First-principles data

r2SCAN run on Mo substituting for Al at the Σ5 (310)[001] symmetric tilt grain boundary in CsCl-type NiAl, one solute atom per 0.78 nm² (remark: not checked against measurements) finished: segregation energy at the most stable site, relative to a substitutional site in bulk NiAl (negative = favorable segregation) = -0.45 eV